crystal, system, theory, remark, core-level Zr 3d5/2 binding-energy shift (relative to the substrate's own line) [eV]
bare monoclinic ZrO2(-111), "surface Zr atom (bonded to 6 O, and to N of the adsorbate; 1.0 Å below the adsorbate-free surface's top heavy atom; one of 3 alike) beside the adsorbed product of the step Hf(NEtMe)4 → Hf(NEtMe)3* + NEtMe*, coverage 0.75 per nm²", HSE06 ΔSCF on r²SCAN+rVV10 geometries, "its lab check passed, but had no case like this; the product may have lower forms; less sure for a transition metal in a compound", -0.07